Calculated properties

Calculations on Sr2CaPd3O6 in Fmmm with DFT-HSE06 yield a calculated energy gap of 2.8 eV.